With r²SCAN+rVV10, we obtain for CHF3 adsorbate on a bare m-ZrO2(-111) slab (not dissociated, surface concentration 0.75E14 cm-2) a shortest bond length between an F atom of the adsorbate and an Zr atom of the surface of 2.54 Å, a largest change in carbon-fluorine bond length on adsorption of 0.035 Å and a largest change in carbon-hydrogen bond length on adsorption of 0.004 Å.